First-principles data

At the r2SCAN+D3(BJ) level, Hf₂Zr₂Se₇Te (Cm, no. 8) (+2% strain along the [001] axis, no transverse cell relaxation) shows an E_strained − E_unstrained of 3.606 meV per atom and a longitudinal stress in uniaxial tension (+) or compression (−) of 2.192 GPa. According to r²SCAN, Ti₂Nb₂RuAl₇ (Imm2, no. 44) has a D(E) averaged from about 0.4 eV below to about 0.4 eV above EF of 0.527 states/eV per atom. At the vdW-DF-C09 level, LaNa₃Te₃ (R-3, no. 148) (remark: doubtful: it includes the strain energy of another functional's geometry) shows an E_f of -1.13 eV atom⁻¹. At the SevenNet-0 (machine-learned potential) level, Zn2Cd3Se3Te2 (R3m) shows a B0 of 42 GPa. At the PET-OMat-S (machine-learned potential) level, Y4As3P (Pm-3m) shows a B0 of 76 GPa. According to r²SCAN, In₄N₃P (Cm, no. 8) (+0.8% biaxial strain parallel to (001)) has a maximum first-shell P–neighbour separation r_max of 2.481 angstrom and a strain along the (001) plane normal of -0.732 %. According to WC, Ba₃MgTa₂Se₉ (P-3m1, no. 164) (remark: doubtful: it includes the strain energy of another functional's geometry) has an E_f of -1.35 eV atom⁻¹. At the GW (G0W0 from PBEsol) level, In₇GaSe₄S₄ (P3m1, no. 156) (P = 0.5 GPa) shows a calculated Eg of 1.32 eV.